Simulation summary

formula & space group & case & method & net magnetic moment μ [μB per atom] \\
\hline
VNBr & Cmmm, orthorhombic & lattice parameters set to NbNBr values & GGA-PBE & 0.2 \\